DFT results

TM run on isoferroplatinum (Pt3Fe) finished: total magnetic moment per atom = 1.11 μB per atom; vs observed: Pt3Fe (disordered, Fm-3m): saturation moment per atom 1 μB (disordered by plastic deformation, 24.9 at.% Fe)
HSE06 run on tetragonal MnIr3 in P4/mmm (remark: not the ground state) finished: total magnetic moment per atom = 0.01 μB per atom
rSCAN run on trigonal W2CrSi2C5 in P3m1 finished: total magnetic moment per atom = 0.17 μB per atom
r2SCAN run on cubic VPdSb in F-43m, at 2.5 GPa finished: total magnetic moment per atom = 0.69 μB per atom
revTPSS run on ScFeO3 in R-3c finished: total magnetic moment per atom = 0.85 μB per atom
HSE06 run on tetragonal Na2MnSnS4 in I-4, +2% biaxial strain in the (001) plane finished: total magnetic moment per atom = 0.00 μB per atom
r²SCAN+rVV10 run on tetragonal FeCo2Rh in I-4m2, at 4 GPa finished: total magnetic moment per atom = 1.89 μB per atom
PBEsol run on Cr3Si in Fm-3m, -0.8% uniaxial strain along [001] finished: total magnetic moment per atom = 0.23 μB per atom
TM run on tetragonal MnFe2Co3 in P4/mmm, +1.2% biaxial strain in the (110) plane finished: total magnetic moment per atom = 2.32 μB per atom
PBEsol+SOC run on LiCeS2 in R-3m finished: total magnetic moment per atom = 0.24 μB per atom
PBEsol run on orthorhombic SrEuPt2Ge6 in Amm2 finished: total magnetic moment per atom = 0.68 μB per atom
optB88-vdW run on Fe2Co3Sn in P-3m1, on the lattice of Fe2Co3Ge finished: total magnetic moment per atom = 1.57 μB per atom